L21 ZnNi2Ge / HSE06 / DOS within ~0.2 eV of E_F 0.320 states/eV per atom / mean carrier speed at the Fermi energy 9.551 10⁵ m/s
tetragonal ZrCo2Ge2 in I4/mmm, biaxially strained by +1.6% in the (110) plane / r2SCAN+rVV10 / DOS within ~0.2 eV of E_F 0.526 states/eV per atom / E_strain 8.039 meV atom⁻¹ / direction-averaged in-plane stress σ_ip (positive for tension) 5.463 GPa
Co2N in Pnnm, +5.4% shear strain between [001] and [100] / PBEsol / DOS within ~0.2 eV of E_F 0.879 states/eV per atom / E_strain 9.314 meV atom⁻¹ / shearing stress 6.242 GPa
hexagonal PtLaP in P6_3/mmc / LDA+SOC / DOS within ~0.2 eV of E_F 0.424 states/eV per atom
trigonal Ga3AlN2As2 in P3m1 / LDA / DOS within ~0.2 eV of E_F 0.093 states/eV per atom
orthorhombic PdPt5 in Cmmm, +1.5% shear, axes [001] and [100] / PBEsol / DOS within ~0.2 eV of E_F 1.768 states/eV per atom / E_strain 0.854 meV atom⁻¹ / shearing stress 1.249 GPa
tetragonal Ta7Ti in P4/mmm / r2SCAN / DOS within ~0.2 eV of E_F 1.443 states/eV per atom
TaNb2Mo5 in I4/mmm / PBEsol / DOS within ~0.2 eV of E_F 0.529 states/eV per atom / G_H 104.8 GPa / E_Hill 275.4 GPa / elastic constant C11 378.0 GPa / elastic constant C12 211.8 GPa / elastic constant C13 151.6 GPa
trigonal SnSeTe in P-3m1, in the unit cell of TiSeTe / HSE06 / DOS within ~0.2 eV of E_F 0.408 states/eV per atom
PtCo2Cu3 in P-6m2 / PBEsol / DOS within ~0.2 eV of E_F 0.867 states/eV per atom / spin polarisation near the Fermi level -60.80 % / G_H 78.55 GPa / E_Hill 208.8 GPa / elastic constant C11 363.4 GPa / elastic constant C12 174.5 GPa
Mg3AgZn2 in P4/mmm / WC / DOS within ~0.2 eV of E_F 0.292 states/eV per atom / polarization-averaged intraband plasma energy 7.704 eV / in-plane Drude plasma frequency 7.915 eV / c-axis Drude plasma frequency 7.262 eV / directionally averaged resistivity–mean free path product 10.23 10⁻¹⁶ Ω m² / in-plane ρ_0 × λ (⊥ c) 9.793 10⁻¹⁶ Ω m²
Rh2Sn3Ge in Fmm2, on the lattice of Rh2InSn3 / rev-vdW-DF2 / DOS within ~0.2 eV of E_F 0.434 states/eV per atom
cubic GaAuYMg in F-43m, +2% uniaxial deformation along [110] / r2SCAN (remark: doubtful) / DOS within ~0.2 eV of E_F 0.321 states/eV per atom / mean carrier speed at the Fermi energy 8.720 10⁵ m/s
Ti2C in Cmcm / HSE06 / DOS within ~0.2 eV of E_F 0.304 states/eV per atom
cubic PtCr2 in Fd-3m / AM05 / DOS within ~0.2 eV of E_F 1.108 states/eV per atom
trigonal W2Nb2CN3 in P3m1 / LDA / DOS within ~0.2 eV of E_F 0.261 states/eV per atom
orthorhombic Ga2InAuBa in Imm2, in the unit cell of BaZnInGa2 / r2SCAN / DOS within ~0.2 eV of E_F 0.371 states/eV per atom / polarization-averaged intraband plasma energy 5.324 eV / directionally averaged resistivity–mean free path product 14.46 10⁻¹⁶ Ω m²
orthorhombic Au3AgTa6 in Amm2 / HSEsol+SOC / DOS within ~0.2 eV of E_F 0.471 states/eV per atom
tetragonal TlNi6Ta in P4/mmm / LDA / DOS within ~0.2 eV of E_F 0.176 states/eV per atom
hexagonal Ti3Zr3Ge2As in P-62m, +2% equibiaxial strain in (0001), other strain components zero / r2SCAN / DOS within ~0.2 eV of E_F 0.373 states/eV per atom / E_strain 14.10 meV atom⁻¹ / direction-averaged in-plane stress σ_ip (positive for tension) 6.075 GPa
Cu6InSn in P-6m2, on the lattice of Ni6InSn / LDA / DOS within ~0.2 eV of E_F 0.273 states/eV per atom
Ga3AlP2Sb2 in P3m1 / PBEsol / DOS within ~0.2 eV of E_F 0.050 states/eV per atom / G_H 35.01 GPa / E_Hill 88.58 GPa / elastic constant C11 110.2 GPa / elastic constant C12 41.65 GPa / elastic constant C13 29.80 GPa
tetragonal PbTaTi2 in P4/mmm / TM / DOS within ~0.2 eV of E_F 0.673 states/eV per atom / mean carrier speed at the Fermi energy 3.673 10⁵ m/s
hexagonal ZrN in P-62m, biaxially strained by -1.2% in the (0001) plane / HSE06 / DOS within ~0.2 eV of E_F 0.477 states/eV per atom / E_strain 5.533 meV atom⁻¹ / direction-averaged in-plane stress σ_ip (positive for tension) -5.957 GPa